Calculated properties

monoclinic K3GeSe3 [C2/m]; r²SCAN; ε_s: 8.3
tetragonal MgGa2GeN4 [I-4]; PBEsol (remark: doubtful); reciprocal of the direction-averaged inverse hole effective mass: 0.486 m₀
rhombohedral Pd3Cd intermetallic [R-3m]; PBEsol; calculated E_gap: 0.00 eV
In4P3Te [Pm-3m]; TM; ΔH_f: -0.02 eV atom⁻¹
TaW2Cr [Imm2]; HSEsol; mean density of states in a window of roughly ±0.2 eV centred on E_F: 0.311 states/eV per atom; Fermi velocity averaged over the Fermi surface: 7.886 10⁵ m/s
NbRh [P4/mmm]; PET-OMat-S (machine-learned potential); ΔH_f: -0.39 eV atom⁻¹
orthorhombic titanium indium silicide (TiInSi) [Cmcm]; r²SCAN; ΔH_f: -0.27 eV atom⁻¹
tetragonal tin cadmium telluride (SnCd3Te4) [I-42m]; PET-OMAD-S (machine-learned potential); ΔH_f: -0.24 eV atom⁻¹
CoAgSn4 [P4/mmm]; PBEsol+DMFT; maximum long-time d-shell magnetic moment in the paramagnetic phase: 0.185 Bohr magnetons; maximum instantaneous local moment of a d shell: 1.375 Bohr magnetons; quasiparticle mass enhancement: 1.204
orthorhombic Na3H2F [Immm]; PBEsol; effective mass of electrons: 0.52 m₀
InAl3P3Sb [P3m1], on the lattice of GaAl3P3Sb; PBEsol; lowest Γ-point phonon frequency excluding acoustic modes (imaginary reported as negative): 39.06 cm⁻¹
rock-salt TiC, +0.5% uniaxial strain along [110]; HSE06 (remark: without LO-TO splitting); ω_max(Γ): 528 cm⁻¹